Simulation summary

CsCl-type ScAg(110) surface, 12.0 Å thick; DFT (PBE); work function φ: 3.61 eV
In2Ga5As7 (P1), neutral In vacancy (site 2 of 2), 28-atom cell, from the pure elements; r2SCAN meta-GGA (remark: doubtful: it includes the strain energy of another functional's geometry); formation energy: 4.04 eV
niobium dioxide(100) surface (C2/m), 6.2 Å thick; DFT (PBE); calculated E_gap: 0.00 eV; vs measured: bulk NbO2 (I41/a): band gap 0.88 eV
rutile stannic oxide, B_Sn defect, 1 out of 8; r2SCAN meta-GGA; substitutional energy: 3.14 eV